Calculated properties

Within DFT (r2SCAN), the Si–H complex (Si_Hf–H_i) in baddeleyite-type HfO2 (net spin moment: 0 μB for charge +1, 1 μB for charge 0) (remark: one charge is never the lowest (negative U); one vibration describes it poorly; from an extrapolated curve; such barriers missed their lab check, and real ones can be far lower) is found to have a classical capture barrier from the configuration-coordinate curves (electron capture at charge +1) of 0.30 eV and a Marcus capture barrier (electron capture at charge +1) of 0.22 eV.